## PbTiF6 (space group Fm-3m)
PBEsol results
hole mass (harmonic mean over directions): 0.667 m_e
shear modulus (Hill average): 17.95 GPa
Young's modulus (Hill average): 48.56 GPa
elastic constant C11: 135.5 GPa
elastic constant C12: 14.57 GPa

## BeSiBiSb (space group Cc, No. 9)
PBEsol results
remark: doubtful: the gap is so narrow that the bands may be inverted
hole mass (harmonic mean over directions): 0.175 m_e

## BaCaGe$_2$O$_6$ (space group Fm$\bar{3}$m, No. 225)
r2SCAN results
remark: doubtful
hole mass (harmonic mean over directions): 0.967 m_e

## Na2LiInBr4Cl2 (space group P1)
PBEsol results
hole mass (harmonic mean over directions): 3.327 m_e
shear modulus (Hill average): 7.27 GPa
Young's modulus (Hill average): 18.46 GPa
highest zone-centre vibration of the computed cell: 261.3 cm⁻¹
energy of mixing from Na2LiInBr6 and Na2LiInCl6 in the R3 structure: 0.161 meV/atom
Poisson's ratio (Hill average): 0.270

## Li$_2$BaGeO$_4$ (space group I$\bar{4}$2m, No. 121)
PBEsol results
remark: doubtful
hole mass (harmonic mean over directions): 1.163 m_e

## potassium bismuth tungstate (space group I$\bar{4}$, No. 82)
LDA results
hole mass (harmonic mean over directions): 2.629 m_e

## Pb$_2$SnCdSe$_4$ (space group Pm, No. 6)
PBEsol results
hole mass (harmonic mean over directions): 0.366 m_e

## magnesium molybdate (space group C2/c, No. 15)
AM05 results
hole mass (harmonic mean over directions): 2.839 m_e

## In2PAs (space group R-3m)
TASK results
hole mass (harmonic mean over directions): 0.134 m_e

## RbKTl$_2$Cl$_4$ (space group P2/m, No. 10)
r2SCAN+SOC results
remark: doubtful
hole mass (harmonic mean over directions): 1.859 m_e

## Mg$_2$SnSiP$_4$ (space group I$\bar{4}$, No. 82)
PBEsol+D3 results
hole mass (harmonic mean over directions): 0.434 m_e

## SbAsO$_4$ (space group I4$_1$/a, No. 88)
rev-vdW-DF2 results
hole mass (harmonic mean over directions): 1.046 m_e